SevenNet-l3i5 (machine-learned potential) predicts that ordered AlTa0.5Nb0.5O4 [Cm, No. 8] (remark: doubtful: the cell and its end members may not have kept one structure) has a formation energy referenced to the Cmc21 phases of AlTaO4 and AlNbO4 of 1.341 meV per atom.